Simulation summary

With r2SCAN, we obtain for a C dangling bond (backed by three C) with added H near the interface of SiO2 on diamond(111) (0.9 Å into the diamond from interface 2) (remark: one site in one model; a lower structure may be missing; not checked against measurements) a binding energy (positive if bound) relative to interstitial H 3.0 Å into the diamond (Fermi level at the VBM of diamond) of 6.02 eV, a binding energy (positive if bound) relative to interstitial H 3.0 Å into the diamond (Fermi level at mid-gap of diamond) of 6.97 eV and a binding energy (positive if bound) relative to interstitial H 3.0 Å into the diamond (Fermi level at the CBM of diamond) of 4.29 eV.